When trigonal As16Cd13Mg4Sr7 (space group #164) is calculated with r2SCAN+rVV10, the magnetic moment is 0.00 μB/atom.

We ran r2SCAN+rVV10 on NdSbTe (space group P4/nmm) (remark: 4f moments left out) and found that its magnetic moment is 0.00 μB/atom.

We ran DFT-r2SCAN on Li3CoSn2O8 (space group P-1) and found that its magnetic moment is 0.00 μB/atom.

We ran DFT-r2SCAN on cubic Na3Nb4O12Pb (space group #204) and found that its magnetic moment is 0.00 μB/atom.